We ran SevenNet-0 (machine-learned potential) on PbClI (space group Pnma) (remark: doubtful: it includes the strain energy of another functional's geometry) and found that its formation energy is -1.0 eV atom⁻¹.
We ran optB88-vdW on YCuSi (space group P4/nmm) (at a pressure of 3 GPa) and found that its average DOS within approximately ±0.2 eV of the Fermi level is 0.359 states/eV per atom.